First-principles data

| Formula | Case | Functional | Remark | Result |
|---|---|---|---|---|
| V_O near the Al2O3/GaN(0001) interface | amorphous Al2O3 on GaN(0001) (Ga face), interface no. 1, 2.7 Å from the interface into the Al2O3, site with 3 Al nearest neighbours | HISS | one site in one model; includes a wider rearrangement of the stack; a nearby site is lower; a lower state of another sort isn't counted; not converged with the cell's size; a lower structure may be missing; the same calculation in HSE06 missed its lab check | transition level above valence band of GaN (+2/0) 4.04 eV |
| CuAu-ordered Ga0.5Al0.5As | Ar_i, ordered phase of the alloy | HSE | - | distance from the Ar atom to its nearest neighbour, Al (charge 0) 2.55 Å |
| the gas-phase dissociation GaMe2(OiPr)⁺ → GaMe(OiPr)⁺ + CH3 | - | ωB97M-V//ωB97X-D3(BJ) | not checked against measurements | dissociation energy at 0 K 0.92 eV |
| C2H2/TiSi(210) (Si termination, lattice parameters b < c < a) | - | rev-vdW-DF2 | this method missed its lab check on binding energies | harmonic free energy of adsorption at 10 Pa (200 °C) -1.30 eV; harmonic free energy of adsorption at 10 Pa (300 °C) -1.04 eV; harmonic free energy of adsorption at 10 Pa (400 °C) -0.78 eV |
| wurtzite AlN doped with 16.7% Fe on the cation sites | no applied stress, one SQS realization with cell contents Al40Fe8N48 | r2SCAN+rVV10 | an electronic state is unsure | mean Bader charge of Al 2.50 e; mean Bader charge of Fe 1.54 e; mean Bader charge of N -2.34 e |
| gaseous ZrEtCl | name: chloro(ethyl)zirconium | ωB97M-V//ωB97X-D3(BJ) | not checked against measurements; a ground state's spin is unsure | vertical ionization energy 6.38 eV; adiabatic ionization energy 6.28 eV; vertical electron affinity 0.73 eV; adiabatic electron affinity 0.88 eV |
| uncovered (111) face of iridium | Cl atom (bonded to 3 Ir of the surface) of reacted HCl (split into Cl (on Ir) and H (on Ir)), surface coverage 0.98 nm⁻² | RPBE ΔSCF on r2SCAN+rVV10 geometries | not checked against measurements; other products may be lower | core-level Cl 2p3/2 binding-energy shift (relative to Cl bonded to H in gaseous HCl, after adding the adsorbate-free surface's work function) -3.15 eV |
| clean W(110) surface after uptake of 28.3 F atoms/nm² | 0.85 nm² surface cell | RPBE//r2SCAN+rVV10 | a rebuilt layer, which a real surface needn't reach; r2SCAN+rVV10 missed its lab check on level shifts | work function 5.28 eV; change in work function from the unmodified surface 0.63 eV |